DFT results

Within r2SCAN+rVV10 with HSE06 band edges, zirconium replacing neodymium (ZrNd) in Na3 Nd1 Sc2 Te6 (C2/m) is found to have an emission FWHM at 300 K for hole capture in charge state 0 of 0.25 eV.
Al on Si's site in Na5Pr4Si4O16F (I-4) was studied in r2SCAN with HSE06 band edges, where its emission FWHM at 300 K for electron capture in charge state 0 equals 0.67 eV.